Simulation summary

## MgV3S6O24 (P1, triclinic)
r²SCAN+U results
formation energy per atom: -1.9 eV/atom

## Al5Ir6Sc (Immm, orthorhombic)
DFT (r2SCAN) results
formation energy per atom: -1.1 eV/atom